crystal & system & method & remark & C_Q (e²qQ/h) of ¹⁷O [MHz] \\
\hline
low-density a-InGaZnO$_4$ (ρ = 5.24 g/cm³) & O atom (bonded to 1 In, 1 Ga and 2 Zn at 1.85 to 2.11 Å), defect-free, quenched sample 1 & LAK on r²SCAN geometries & such values missed their lab check; a learned potential made the glass & 2.90 \\